Simulation summary

Calculations on H2S adsorbate on the clean (100) surface of copper (molecularly adsorbed at 0.99 per nm²) with vdW-DF2 yield a shortest bond from adsorbate S to surface Cu of 2.60 Å.